Within GGA-PBEsol, Fe6Al2O in Fm-3m (120° spin configuration) is found to have an average DOS within approximately ±0.2 eV of the Fermi level of 1.468 states/eV per atom and a largest atomic spin magnetic moment of 0.948 μ_B.
Within DFT-LDA, Mn4CoPtNi4 in P4/m (remark: not the ground state; doubtful; without LO-TO splitting) is found to have a top zone-centre optical mode of 288 cm⁻¹.
Mg4Pd3Cu in Cmmm was studied in HSE (remark: doubtful: it includes the strain energy of another functional's geometry), where its E − E(I4/mmm ordering) equals 0.145 meV per atom.
VNi in Pm-3m was studied in r2SCAN+rVV10, where its total magnetic moment per atom equals 1.19 μ_B/atom.